DFT results

According to PBEsol, tetragonal MgY2Sc [P4/mmm] has a volume of 27.1 Å³ per atom.
According to r2SCAN+rVV10, a sheet of palladium(II) selenite has an ionization potential of 4.87 eV.
According to r2SCAN, a (001)-oriented surface of tetragonal Ag4Al3 [I4/mmm] (13.9 Å thin film) has a mean distance to the nearest neighbour of 2.820 Å, a distance between the film's outermost nuclei of 12.19 Å and a shortest distance between two atoms of 2.788 Å.
According to PBEsol+DMFT, TaCo2Al [Fm-3m] has a largest lasting moment of a d shell in the paramagnet of 0.477 μB, a largest instantaneous moment of a d shell of 1.449 μB and a mass enhancement of the quasiparticles of 1.840.
According to r2SCAN, a neutral Rb vacancy in Rb2CN2 [C2/m] (35-atom cell, from the pure elements) has a formation energy of 2.70 eV.
According to r2SCAN+SOC, Al at the In position (Al_In) in hexagonal Sc10In3Te3 [P-62m] (1/6 substitution) (remark: doubtful: it includes the strain energy of another functional's geometry) has a substitution energy of 0.25 eV.
At the PBEsol level, Al at the Zn position (Al_Zn) in tetragonal Ni4Cu3Zn [I4/mmm] (1/4 substitution) shows a density of states within about 0.4 eV of the Fermi level of 1.114 states/eV per atom.
According to HSE06+D3, a sheet of trigonal Ag2HfCl6 [P-31m] (1 monolayer) has an electron affinity of 3.80 eV.
According to r2SCAN+SOC, Mg at the Sc position (Mg_Sc) (site 1 of 3) in trigonal Sc3ZrGe2C2 [P3m1] (1/12 substitution) (remark: doubtful: it includes the strain energy of another functional's geometry) has a substitution energy of 2.11 eV.
At the PBEsol level, the (110) surface of FeCo2Al3 [P4/mmm] (4.0 Å film) shows a mean distance to the nearest neighbour of 2.423 Å, a distance between the film's outermost nuclei of 2.485 Å and a shortest distance between two atoms of 2.410 Å.
At the SevenNet-0 (machine-learned potential) level, VRhSb [F-43m] shows a volume of 18.7 Å³ per atom.
At the PBEsol+U level, the neutral O vacancy (V_O) in cubic Ra2CuPoO6 [Fm-3m] (calculated in a cell of 40 atoms) shows a density of states within about 0.4 eV of the Fermi level of 0.242 states/eV per atom.
According to HISS, the (11-20) surface of TiIr2RhAl4 [R-3m] (10.7 Å film) (remark: not the ground state) has a density of states within about 0.2 eV of the Fermi level of 0.230 states/eV per atom, a spin polarisation near the Fermi level of 1.15 % and a largest spin moment on one atom of 1.366 μB.
According to HSE06, a (11-20) film of Ca2Mg2Cu (roughly 8 angstroms thick, using the ordered phase's crystallographic axes, outermost calcium atoms replaced by barium) has a calculated band gap of 0.00 eV.
According to HSE06, a (0001) film of Mn2Ga2Si (roughly 10 angstroms thick, using the ordered phase's crystallographic axes, outermost gallium atoms replaced by aluminum) has a net magnetic moment of 1.01 μB per atom.
According to r2SCAN, monoclinic K2Li4LuScSb4 [C2/m] (remark: doubtful) has a mean electron effective mass of 0.57 electron masses.
According to PBEsol+DMFT, hexagonal Co3Ag [P-6m2] has a largest lasting moment of a d shell in the paramagnet of 0.960 μB, a largest instantaneous moment of a d shell of 1.664 μB and a mass enhancement of the quasiparticles of 2.630.
At the r2SCAN+SOC level, In substituting for Au in Hf4IrAu [P4/mmm] (11.1% In) shows a density of states within about 0.4 eV of the Fermi level of 0.530 states/eV per atom.
According to BEEF-vdW, Ge at the Si position (Ge_Si) in tetragonal Ti2Si [I4/mcm] (1/8 substitution) has a density of states within about 0.4 eV of the Fermi level of 0.687 states/eV per atom.
At the PBEsol level, the (100) surface of Mg2Sn5 [P4/mbm] (5.2 Å film) shows a surface energy of 0.56 J/m².
At the r2SCAN level, tetragonal YAgO [P4/nmm] shows a lattice constant a of 3.839 Å, a lattice constant c of 7.497 Å, a density of 6.394 g/cm³, a mean distance to the nearest neighbour of 2.433 Å and a mean distance from Y to its 4 nearest neighbours of 2.217 Å.
At the PBEsol level, Zn at the Al position (Zn_Al) (site 2 of 4) in monoclinic Hf3NbAl8 [Cm] (1/24 substitution) shows a substitution energy of -0.25 eV.
At the RS-DDH level, chalcopyrite cadmium silicon diphosphide shows a calculated widest gap near the Fermi level of 1.922 eV and a calculated gap between filled and empty levels of 1.922 eV. Measurements on it find a band gap of 2.2 eV (chalcopyrite, 298 K).
According to PET-OMat-S (machine-learned potential), a (100)-oriented surface of tetragonal CoPtCu2 [I4/mmm] (7.3 Å thin film) has a surface energy of 1.83 J/m².